DFT results

1111-type CaFeAsF by r2SCAN and PBEsol+U → centre of the most intense infrared absorption band 257 cm-1, highest infrared intensity among the vibrational modes 520 km/mol, total IR intensity 1302 km/mol, highest infrared-active longitudinal optical mode frequency 417 cm-1
hannebachite (Ca2(SO3)2·H2O) by DFT (r2SCAN) → centre of the most intense infrared absorption band 3417 cm-1, highest infrared intensity among the vibrational modes 1431 km/mol, total IR intensity 8966 km/mol, highest infrared-active longitudinal optical mode frequency 3441 cm-1
LaRhTe (F-43m) by r2SCAN+rVV10 and r2SCAN → centre of the most intense infrared absorption band 156 cm-1, highest infrared intensity among the vibrational modes 205 km/mol, total IR intensity 397 km/mol, highest infrared-active longitudinal optical mode frequency 167 cm-1
Sr2SiTe2S2 (P21/m) by r2SCAN+rVV10 and r2SCAN → centre of the most intense infrared absorption band 393 cm-1, highest infrared intensity among the vibrational modes 478 km/mol, total IR intensity 2038 km/mol, highest infrared-active longitudinal optical mode frequency 518 cm-1
MgHg2Cd2Se5 (magnesium mercury cadmium selenide) (I-4m2) by r2SCAN+rVV10 and r2SCAN → centre of the most intense infrared absorption band 136 cm-1, highest infrared intensity among the vibrational modes 725 km/mol, total IR intensity 2159 km/mol, highest infrared-active longitudinal optical mode frequency 313 cm-1
In2TeSe2 (I4_1md) by r2SCAN+rVV10 and r2SCAN → centre of the most intense infrared absorption band 166 cm-1, highest infrared intensity among the vibrational modes 384 km/mol, total IR intensity 680 km/mol, highest infrared-active longitudinal optical mode frequency 239 cm-1
SeO2 (P2_12_12_1) by r2SCAN+rVV10 and r2SCAN → centre of the most intense infrared absorption band 531 cm-1, highest infrared intensity among the vibrational modes 486 km/mol, total IR intensity 2272 km/mol, highest infrared-active longitudinal optical mode frequency 975 cm-1
CrSbSe3 (Pnma) by r2SCAN+rVV10 and PBEsol+U → centre of the most intense infrared absorption band 241 cm-1, highest infrared intensity among the vibrational modes 263 km/mol, total IR intensity 1281 km/mol, highest infrared-active longitudinal optical mode frequency 282 cm-1
AgCrSe2 (silver chromium selenide) (R3m) by r2SCAN and HSE06 → centre of the most intense infrared absorption band 235 cm-1, highest infrared intensity among the vibrational modes 586 km/mol, total IR intensity 768 km/mol, highest infrared-active longitudinal optical mode frequency 272 cm-1
TlDySe2 (R-3m) by r2SCAN+rVV10 and r2SCAN → centre of the most intense infrared absorption band 126 cm-1, highest infrared intensity among the vibrational modes 655 km/mol, total IR intensity 994 km/mol, highest infrared-active longitudinal optical mode frequency 200 cm-1
VSiO(PO4)2 (P4/ncc) by r2SCAN+U and HSE06 → centre of the most intense infrared absorption band 1199 cm-1, highest infrared intensity among the vibrational modes 2844 km/mol, total IR intensity 11670 km/mol, highest infrared-active longitudinal optical mode frequency 1335 cm-1
rock-salt ZnO by DFT (r2SCAN) → centre of the most intense infrared absorption band 240 cm-1, highest infrared intensity among the vibrational modes 1310 km/mol, total IR intensity 1310 km/mol, highest infrared-active longitudinal optical mode frequency 544 cm-1; vs expt.: ZnO (wurtzite, P63mc): zone-centre LO phonon 590 cm⁻¹
GaAl2Sb3 (gallium aluminum antimonide) (Cc) by r2SCAN+rVV10 and r2SCAN → centre of the most intense infrared absorption band 317 cm-1, highest infrared intensity among the vibrational modes 297 km/mol, total IR intensity 1056 km/mol, highest infrared-active longitudinal optical mode frequency 329 cm-1
Rb2PtH4 (rubidium platinum hydride) (P4_2/mnm) by DFT (r2SCAN) → centre of the most intense infrared absorption band 1668 cm-1, highest infrared intensity among the vibrational modes 1733 km/mol, total IR intensity 3668 km/mol, highest infrared-active longitudinal optical mode frequency 1732 cm-1
FeP2TeO8 (P-1) by r2SCAN+U and HSE06 → centre of the most intense infrared absorption band 958 cm-1, highest infrared intensity among the vibrational modes 1113 km/mol, total IR intensity 10179 km/mol, highest infrared-active longitudinal optical mode frequency 1275 cm-1
NaCoH2BP2O9 (P2_1/c) by r2SCAN+U and HSE06 → centre of the most intense infrared absorption band 2857 cm-1, highest infrared intensity among the vibrational modes 2993 km/mol, total IR intensity 14061 km/mol, highest infrared-active longitudinal optical mode frequency 3592 cm-1
YF3 (yttrium fluoride) (P6_3/m) by DFT (r2SCAN) → centre of the most intense infrared absorption band 287 cm-1, highest infrared intensity among the vibrational modes 664 km/mol, total IR intensity 1163 km/mol, highest infrared-active longitudinal optical mode frequency 483 cm-1
LaAlO3 (Imma) by DFT (r2SCAN) → centre of the most intense infrared absorption band 426 cm-1, highest infrared intensity among the vibrational modes 884 km/mol, total IR intensity 4661 km/mol, highest infrared-active longitudinal optical mode frequency 730 cm-1
KZnSb (potassium zinc antimonide) (P6_3/mmc) by r2SCAN+rVV10 and r2SCAN → centre of the most intense infrared absorption band 212 cm-1, highest infrared intensity among the vibrational modes 310 km/mol, total IR intensity 416 km/mol, highest infrared-active longitudinal optical mode frequency 229 cm-1
AgIn5Se4S4 (P-42m) by r2SCAN+rVV10 and r2SCAN → centre of the most intense infrared absorption band 252 cm-1, highest infrared intensity among the vibrational modes 1145 km/mol, total IR intensity 3462 km/mol, highest infrared-active longitudinal optical mode frequency 325 cm-1
Te2SO7 (Pmn2_1) by r2SCAN+rVV10 and r2SCAN → centre of the most intense infrared absorption band 624 cm-1, highest infrared intensity among the vibrational modes 1360 km/mol, total IR intensity 10380 km/mol, highest infrared-active longitudinal optical mode frequency 1228 cm-1
spinel HgCr2S4 by r2SCAN and HSE06 → centre of the most intense infrared absorption band 318 cm-1, highest infrared intensity among the vibrational modes 1355 km/mol, total IR intensity 1973 km/mol, highest infrared-active longitudinal optical mode frequency 376 cm-1
Ba2Y3Si2O8F5 (Pba2) by DFT (r2SCAN) → centre of the most intense infrared absorption band 896 cm-1, highest infrared intensity among the vibrational modes 1288 km/mol, total IR intensity 11225 km/mol, highest infrared-active longitudinal optical mode frequency 1015 cm-1
AgTaO3 (silver tantalum oxide) (R-3c) by DFT (r2SCAN) → centre of the most intense infrared absorption band 45 cm-1, highest infrared intensity among the vibrational modes 2129 km/mol, total IR intensity 9814 km/mol, highest infrared-active longitudinal optical mode frequency 769 cm-1